{"compound": "180°-twisted HfS₂ bilayer shifted halfway from AbC AcB to AbC BaC stacking", "system": "+2% in-plane biaxial strain, sites labeled bottom to top, uppercase for anions and lowercase for cations", "method": "rev-vdW-DF2 in Quantum ESPRESSO on VASP's geometries", "remark": "not checked against measurements; sensitive to the choice of valence shells", "total energy minus that of the AbC AcB-stacked structure [meV per unit cell]": 11.93}
{"compound": "gas-phase dissociative ionization e⁻ + Ti(C5Me5)(OMe)2 → Ti(OMe)2 + C5Me5⁺ + 2 e⁻", "method": "r2SCAN-D4//ωB97X-D3(BJ)", "remark": "not checked against measurements", "thermochemical threshold at 0 K [eV]": 10.40}
{"compound": "NH₂/NH-terminated amorphous Si₃N₄ (4.3 NH₂/nm², 4.3 NH/nm²)", "system": "reaction Mo(C6H6)2 → Mo(C6H6)* + C6H6, in-plane cell area 1.16 nm², pressure of the gas 10 Pa", "method": "transition-state theory on rev-vdW-DF2//r2SCAN+rVV10", "remark": "not checked against measurements; its edge-sharing tetrahedra may be unusually reactive; one patch of a glass that a learned potential made; the slab has a lower form", "Arrhenius activation energy for desorption of the gaseous product at 250 °C [eV]": 0.34, "decadic logarithm of the rate constant for release of the gaseous product from the surface in s⁻¹ at 250 °C": 12.0}
{"compound": "amorphous InGaZnO4 of low density (4.75 g/cm³)", "system": "In atom (neighbours O at 2.03, 2.04, 2.07 and 2.25 Å; nearest metal Ga at 3.25 Å), defect-free, quenched sample 3", "method": "LAK ΔSCF on r2SCAN geometries", "remark": "not checked against measurements; a learned potential made the glass", "In 3d core-level binding energy shift relative to the In average in the defect-free film [eV]": 0.40}
{"compound": "hexagonal La₂O₃", "space_group": "P3̄m1", "system": "cobalt incorporated on the lanthanum sublattice, charge-state-specific ground-state geometry", "method": "r²SCAN", "remark": "not checked against measurements", "defect relaxation volume in charge state -1 at EF = E_VBM [Å3]": -3.1, "Ω_rel for q = -1 with EF at the conduction-band minimum [Å3]": -3.4}
{"compound": "interstitial oxygen just below the Al/Ni-terminated (110) surface of NiAl", "system": "O: 1.4 at./nm², strongest-binding site ≤ 2.15 Å deep", "method": "rev-vdW-DF2", "remark": "this method missed its lab check on pure metals", "E_abs(O) relative to gas-phase H₂O minus H₂ (negative = energetically favorable) [eV]": 1.26, "energy relative to adsorbed O [eV]": 2.10}
{"compound": "one Na atom on free-standing pristine monolayer 1T-TiS2", "method": "rev-vdW-DF2 on r2SCAN+rVV10 geometries", "remark": "the same calculation in r2SCAN+rVV10 missed its lab check", "E_ads at the most favorable site, referenced to the isolated atom, positive for binding [eV]": 2.82, "ΔETS for atom permeation, referenced to the gas-phase atom [eV]": 1.47}
{"compound": "amorphous In-Ga-Zn oxide (In:Ga:Zn = 10:1:1)", "system": "O atom (bonded to 4 In; 2.29 Å from the defect) at interstitial H (charge +1; as a hydroxyl; nearest metals In at 2.5 Å, In at 2.6 Å, In at 2.6 Å, In at 2.9 Å and In at 3.1 Å)", "method": "r²SCAN", "remark": "such values missed their lab check; a learned potential made the glass; the sign means little, as η is near 1", "¹⁷O quadrupolar coupling constant C_Q [MHz]": 1.86, "quadrupole asymmetry parameter η": 0.95}
{"compound": "the gas-phase dissociative electron attachment e⁻ + ZrH2Cl → ZrH2 + Cl⁻", "method": "PBE0-D3(BJ)//ωB97X-D3(BJ)", "remark": "not checked against measurements; a structure keeps a stray imaginary mode", "thermochemical threshold at 0 K [eV]": 1.73}
{"compound": "the gas-phase dissociative ionization e⁻ + Mg(iPr)Cl → MgCl⁺ + iPr + 2 e⁻", "method": "r2SCAN-D4//ωB97X-D3(BJ)", "remark": "not checked against measurements", "thermochemical threshold at 0 K [eV]": 9.62}
{"compound": "zinc-blende SiGe", "system": "cobalt incorporated on the silicon sublattice, ordered phase of the alloy, minimum-energy defect configuration at each q", "method": "HSE06", "remark": "not checked against measurements", "ε(−2/−1) − Ev [eV]": 0.59, "shift per unit pressure of the (-1/-2) defect level measured from the valence band edge, ET − EV [meV/GPa]": 9, "pressure coefficient of EC − ε(-1/-2) [meV/GPa]": -27}
{"compound": "diamond cubic Si", "system": "single vacancy neighboring a single vacancy, charge +1, spin 1/2, about C2h symmetry, nucleus: Si with 4 Si at 2.35 to 2.38 Å, 3.81 Å from the atom with the most spin, mean of 4 alike", "method": "DD-PBE0 on HSE06 geometries", "remark": "the ground state is unsure; not the lowest state that a search found", "net spin within the atom's Voronoi cell [electrons]": 0.015}
{"compound": "vacant O site near the boundary between non-crystalline La₂O₃ and non-crystalline SiO₂", "system": "0.5 Å into the amorphous La2O3 from interface 1, total charge 0, reaction: the O vacancy + H2 → 2 H on its cations", "method": "r2SCAN+rVV10", "remark": "one path at one site in one model; not checked against measurements", "IS energy referenced to the separated reactants, neutral site and gas-phase H₂ [eV]": 0.32, "apparent activation energy relative to the separated neutral site and gas-phase H₂ [eV]": 0.45, "FS energy referenced to the separated reactants, neutral site and gas-phase H₂ [eV]": -0.59}
{"compound": "gas-phase metathesis TaF₅ + Al(N(CH₃)₂)3 → Ta(N(CH₃)₂)F₄ + Al(N(CH₃)₂)2F", "method": "ωB97X-D3(BJ)", "S(products) − S(reactants) at 298 K and 1 bar [J/(mol K)]": 34.5, "ΔZPE of reaction [kJ/mol]": 0.6}
{"compound": "Co(CO)₂(NO) + HCl → CoHCl(CO)₂(NO) (gas phase, oxidative addition)", "method": "ωB97X-D3(BJ)", "Cl–H interatomic distance for the bond undergoing reaction in the second reactant [angstrom]": 1.28, "MBO of the reacting Cl–H bond in reactant 2": 0.99, "q(Cl) (Hirshfeld, second reactant) [e]": -0.13}
{"compound": "gaseous MoCp(allyl)(CO)", "system": "name: (allyl)(carbonyl)(cyclopentadienyl)molybdenum", "method": "ωB97M-V//ωB97X-D3(BJ)", "remark": "a ground state's spin is unsure", "cation relaxation energy (E_relaxed − E_neutral geometry) [eV]": -0.64, "E(anion, optimized) − E(anion, neutral geometry) [eV]": -0.27}
{"compound": "bare Rh(111) surface", "system": "surface Rh atom (bonded to 9 Rh, and to Cl of the adsorbate; 0.1 Å above the adsorbate-free surface's top heavy atom) beside intact adsorbed ZrCl4, adsorbate coverage of 1.01 per nm²", "method": "PBEsol ΔSCF on r2SCAN+rVV10 geometries", "remark": "its lab check passed, but had no case like this", "Rh 3d5/2 XPS peak position on a Fermi-referenced binding-energy scale calibrated with one measured line [eV]": 306.93, "Rh 3d5/2 chemical shift referenced to the substrate's own Rh 3d5/2 line [eV]": -0.29}
{"compound": "unsupported (100) nanosheet comprising 6 cationic layers of antipolar Pbca-HfO₂", "system": "1 O removed from each face of the 26 Å² slab cell with 2 Cl added for each one, indexed using cell edges of 10.0, 5.2 and 5.0 Å", "method": "HSE06 on r2SCAN+rVV10 geometries", "remark": "not checked against measurements; the k-mesh can miss a band edge", "electron affinity from the bulk CBM, averaged over both surfaces [eV]": 3.73}
{"compound": "Mo", "space_group": "Im3̄m", "system": "(5 4 -1) surface, unreconstructed (110) vicinal", "method": "GGA-PBEsol", "remark": "not checked against measurements", "electron work function [eV]": 4.5}
{"compound": "elementary step C₂H₂* + * → CHC* + H* on θ-CuAl₂(001) with Al termination", "method": "harmonic transition-state theory on RPBE//rev-vdW-DF2", "remark": "the surface itself rearranges", "log10 of the reverse rate coefficient in s⁻¹ per surface site at 300 °C, for unit coverages of the reacting species": 7.3}
{"compound": "Al(C2H5)Cl2 adsorbed on Al-terminated γ-TiAl(110)", "method": "rev-vdW-DF2", "remark": "this method missed its lab check", "ΔE_ads (negative for stable adsorption) [eV]": -1.80, "formation energy ΔEf with respect to solid aluminum and gaseous CH₄, HCl and H₂ [eV]": -2.56}
{"compound": "vacancy-compensated N-doped ZrO₂ in the antipolar Pbca phase (anion sites 6.25% N, O sites 3.12% vacant)", "system": "no external stress, supercell composition Zr₃₂O₅₈N₄", "method": "r2SCAN+rVV10", "remark": "not checked against measurements", "pseudocubic lattice parameter, shortest axis [angstrom]": 5.059, "bpc (apc ≤ bpc ≤ cpc) [angstrom]": 5.110, "longest pseudocubic lattice parameter [angstrom]": 5.233}
{"compound": "clean Si(001)-(2×1) with one Ga atom in the nearest equivalent top-layer site not bonded to the reaction site", "system": "reaction Si2H6(g) → Si2H5* + H* (dissociative adsorption) at the two atoms of one dimer (bare Si and bare Si), periodic surface cell, 2.36 nm²", "method": "HSE06-D3(BJ)//r2SCAN+rVV10", "remark": "r2SCAN+rVV10 missed its lab check on barriers", "Ea from the adsorbed state [eV]": 0.20, "transition-state energy relative to the separated reactants [eV]": -0.57, "barrier for the reverse reaction [eV]": 2.18, "maximum uphill energy along the reaction pathway, from any state to any later one [eV]": 0.20}
{"compound": "Sn-doped tetragonal Hf₀.₅Zr₀.₅O₂ (P42/nmc) with 6.25% of the cation sites substituted", "system": "film constrained in plane to the (001) net of the polar phase, biaxially strained by 0%, own lowest-energy orientation, alloy modeled by one Hf₁₅Zr₁₅Sn₂O₆₄ SQS", "method": "r2SCAN+rVV10", "remark": "this method missed its lab check", "direction-averaged clamped-strain static permittivity": 63.7, "static relative permittivity perpendicular to the film plane, strain held fixed, 4-fold axis lying in the plane": 87.7, "lowest eigenvalue of the clamped static dielectric tensor": 17.3, "intermediate principal static dielectric constant at constant strain": 80.2, "largest principal static dielectric constant at fixed strain": 93.6}